With B3LYP, we obtain for Na3CuO3 [P42/mnm] (-0.75% biaxial strain in the (110) plane) a calculated smallest direct gap of 3.065 eV.
With PET-MAD-S 1.6 (machine-learned potential), we obtain for Ag₂BaCaSi₂ [Pmm2] (remark: without LO-TO splitting) a top optical phonon of 311 cm⁻¹.
With PBEsol, we obtain for Al₂GaSb₅Sc₂ [Imm2] an energy of formation of -0.19 eV per atom.
Calculations on demicheleite-(Br) (bismuth sulfide bromide) (+3.6% uniaxial strain along [010], other dimensions held) with PBE+D3(BJ) yield an energy relative to the unstrained cell of 6.372 meV/atom and a uniaxial stress, positive in tension of 2.096 GPa.
Calculations on N₈Sn₃Zr₃ [Imm2] with PBE (remark: doubtful) yield a mean electronic relative permittivity of 9.074.
Calculations on a freestanding sheet of ordered In₀.₅Ga₀.₅Se (+4.8% biaxial strain in its plane) with PBEsol yield a mean distance to the nearest neighbour of 2.596 Å, a height between the outermost atoms of 4.911 Å, a shortest distance from Ga to its first shell of neighbours of 2.559 Å and a longest distance from Ga to its first shell of neighbours of 2.615 Å.
With PET-OMat-S (machine-learned potential), we obtain for FeMnNi [I4mm] (+1.5% uniaxial strain along [001]) (remark: not the ground state) an energy relative to the unstrained cell of 1.083 meV/atom and a uniaxial stress, positive in tension of 2.396 GPa.
With PBEsol, we obtain for Co₂MnP₂W [Pmn2₁] a longest distance from Co to its first shell of neighbours of 2.249 Å.